Calculations on InGa4Al [C2/m, no. 12] with DFT (r2SCAN) yield a formation energy of 0.1 eV/atom.